DFT results

an isolated pair of neutral O and Pt atoms, lowest electronic state found, positive if the Pt end is positive / scalar-relativistic r2SCAN / permanent dipole moment (PDM) at R = 0.2 Å 0.49 D / permanent dipole moment (PDM) at R = 0.25 Å 0.12 D / permanent dipole moment (PDM) at R = 0.3 Å 0.75 D / permanent dipole moment (PDM) at R = 0.35 Å 0.94 D / permanent dipole moment (PDM) at R = 0.4 Å 0.53 D / permanent dipole moment (PDM) at R = 0.45 Å -0.15 D